DFT results

According to PBEsol on r2SCAN+rVV10 geometries, perovskite-type CaTiO3 containing 2 K on Ca sites and 2 Ta on Ti sites per 8 formula units (one quasi-random cell, stress-free, space group Cc, pseudocubic axes a ≤ b ≤ c) (remark: not checked against measurements) has a mean Born effective charge Z*aa of Ti of 6.78 e, a mean Ti BEC along b of 6.78 e, an average dynamical effective charge of titanium in the c direction of 6.03 e, a mean Born effective charge Z*aa of Ta of 7.81 e, a mean Ta BEC along b of 7.81 e and an average dynamical effective charge of tantalum in the c direction of 7.30 e. According to LAK on r2SCAN geometries, an O atom (bonded to 2 In and 1 Ga; 3.73 Å from the defect) at an O vacancy holding two H (charge 0; as two H on metals; the missing O was bonded to 3 Ga; nearest metals Ga at 1.6 Å, Ga at 2.1 Å, Ga at 2.4 Å, In at 3.3 Å and Ga at 3.4 Å) in amorphous oxide of In and Ga in the atomic ratio 1:1 (remark: such values missed their lab check; a learned potential made the glass; includes a lasting rearrangement of the glass) has a ¹⁷O quadrupolar coupling constant C_Q of 4.37 MHz.